Q: What does HSE06 ΔSCF on r²SCAN+rVV10 geometries give for a Si atom (in C2H7Si; bonded to H and 2 C, and to O of the surface) of the adsorbed product of the step O-SiMe2(NMe2)* → O-SiHMe2* + MeN=CH2 (earlier: SiMe2(NMe2)2 binds at O-H and loses NMe2 as HNMe2) on α-cristobalite SiO2(101) with 4.9 single silanols per nm² (coverage 0.61 per nm²) (remark: its lab check passed, but had no case like this; the product may have lower forms)?
A: The Si 2p3/2 XPS peak position on a binding-energy scale zeroed at the adsorbate-free surface's vacuum level and calibrated with one measured line is 106.82 eV and the ΔEB(Si 2p3/2) relative to the substrate line is -1.87 eV.

Task: estimate the PBEsol ΔSCF on r²SCAN+rVV10 geometries result for a surface Si atom (bonded to 3 Si, and to C of the adsorbate; 0.4 Å below the adsorbate-free surface's top heavy atom; one of 4 alike) beside intact adsorbed pyrrole on pristine p(2×2)-reconstructed Si(100) with buckled dimers (coverage = 0.85/nm2).
Answer: Si 2p3/2 XPS peak position on a binding-energy scale zeroed at the adsorbate-free surface's vacuum level and calibrated with one measured line 104.26 eV and ΔEB(Si 2p3/2) relative to the substrate line -0.08 eV